Calculated properties

Task: estimate the DFT-HSE06 result for As substituting for O (As$_{O}$) (next to 2 Ti) in orthorhombic perovskite barium titanate (sublattice concentration 1/24).
Answer: calculated maximum bandgap in the neighbourhood of the Fermi energy 1.057 eV, calculated energy separation between the highest filled and lowest empty states 1.057 eV, net spin magnetization integrated over the cell 1 Bohr magnetons and maximum local spin moment 0.412 Bohr magnetons
In experiments on BaTiO3 (P4mm), the band gap is 3.3 eV (n-type).

Q: What does DFT-PBEsol give for a neutral vacant Ta site (Va$_{Ta}$) in TaFeAs (space group Pnma) (24-site supercell, all Δμ = 0 relative to the elemental phases)?
A: The formation enthalpy is 1.46 eV.